compound, space group, system, functional, remark, result
CaCu2Al2, "P4/nmm, no. 129", "(1 0 0) surface plane, thickness t = 8.3 Å", DFT-r2SCAN, doubtful, D(E) averaged from about 0.2 eV below to about 0.2 eV above E_F 0.505 states/eV per atom
La2AgSi, "P21/m, no. 11", -, DFT-PBEsol, -, D(E) averaged from about 0.2 eV below to about 0.2 eV above E_F 1.040 states/eV per atom; G_VRH 19.47 GPa; polycrystalline Young's modulus (Hill) 52.14 GPa; polycrystalline Poisson's ratio ν (Hill average) 0.339; isotropic aggregate V_P 3.495 km s⁻¹; polycrystalline shear wave velocity 1.726 km s⁻¹